underdense amorphous InGaZnO₄ of density 5.53 g/cm³, O atom (bonded to 1 In and 2 Ga; 2.51 Å from the defect) at an O vacancy (charge +2; the missing O was bonded to 2 In and 2 Ga; nearest metals In at 2.3 Å, Ga at 2.5 Å, In at 2.6 Å, Ga at 3.0 Å and Ga at 3.3 Å) by LAK on r2SCAN geometries (remark: such values missed their lab check; a learned potential made the glass) => quadrupole coupling C_Q of ¹⁷O 4.66 MHz